DFT results

According to r²SCAN+SOC, the neutral point defect V_Pd (next to 4 Ga, 2 Mg and 6 Pd) in MgPd5Ga2 [I4/mmm, no. 139] (supercell size: 32 atoms) has a mean density of states in a window of roughly ±0.4 eV centred on EF of 0.275 states/eV per atom. At the MS-B86bl level, the (110) Sn3Se4 surface [C2/m, no. 12] (11.5 Å thick) shows a CBM depth below vacuum of 4.70 eV. According to r²SCAN+rVV10, a sheet of InSbS4 [P2/m, no. 10] (2 layers thick) has a mean NN distance of 2.533 Å, a geometric thickness (center to center of the outermost atoms) of 8.924 Å and a mean layer spacing of 5.943 Å. At the PBEsol level, the point defect Rh_Ir in calcium iridate [P6_322, no. 182] (1 out of 6) shows a mean density of states in a window of roughly ±0.4 eV centred on EF of 0.420 states/eV per atom. At the r²SCAN level, the (010) surface of Ca2CoTeO6 [P21/c] (11.2 Å film) shows a CBM depth below vacuum of 4.65 eV. According to SevenNet-0+D3(BJ) (machine-learned potential), ordered ScOCl0.5Br0.5 [Pmm2, no. 25] (remark: without LO-TO splitting) has a highest-frequency Γ mode without LO–TO splitting of 542 cm⁻¹. According to PBEsol, the (101) Ti3RhPt2 surface [P4/mmm, no. 123] (10.9 Å thick) has a mean density of states in a window of roughly ±0.2 eV centred on EF of 1.190 states/eV per atom. At the HSE06+D3(BJ) level, HfS3 [P21/m] shows a calculated maximum gap around the Fermi energy of 1.873 eV and a calculated HOMO-LUMO gap of 1.873 eV. When HfS3 (P21/m) is measured, the optical gap is 2.8 eV (ZrSe3 type, optical absorption). According to r²SCAN, C substituting for N (3-fold site) in W2N3 [P63/mmc] (1 in 24) has a mean density of states in a window of roughly ±0.4 eV centred on EF of 0.355 states/eV per atom. According to PBEsol, the neutral point defect V_Ba in Ba2CN2Br2 [C2/m, no. 12] (supercell size: 28 atoms) has a total spin moment ms of the cell of 2 μB and a largest on-site spin moment of 0.216 μB. According to r²SCAN+D3(BJ)-ATM, the neutral point defect V_Te (3-fold site) in RhAgTe4 [P2/m, no. 10] (supercell size: 24 atoms) has a mean density of states in a window of roughly ±0.4 eV centred on EF of 0.394 states/eV per atom. According to r²SCAN, Ru5Ni [R32] has a mean density of states in a window of roughly ±0.2 eV centred on EF of 0.945 states/eV per atom.